Computed values

Hf2Zr6N (space group P-3m1, trigonal) by r2SCAN => magnetization M 0.00 μB per atom
HfTi3O8 (space group C222, orthorhombic) by r2SCAN+rVV10 => magnetization M 0.00 μB per atom